DFT results

| compound | space group | functional | remark | ΔEf [eV atom⁻¹] |
|---|---|---|---|---|
| CsLiMoS4 | F-43m | vdW-DF-cx | doubtful: it includes the strain energy of another functional's geometry | -0.9 |
| MgZn2Te3 | P3m1 | PET-OMAD-S (machine-learned potential) | - | -0.5 |
| NaMgGaO3 | C2/c | PBE | - | -1.8 |
| LiSnTeSe | R3m | PBE+D3(BJ) | doubtful: it includes the strain energy of another functional's geometry | -0.6 |